DFT results

Y3Te2Se (#139), (110)-oriented surface, 8.9 Å thin film by DFT-HSE06 (remark: doubtful: it includes the strain energy of another functional's geometry) => surface energy 0.42 J/m²
Tl2SeCl2Br4 (#87), (101)-oriented surface, 17.4 Å thin film by MACE-MPA-0 (machine-learned potential) => surface energy 0.03 J/m²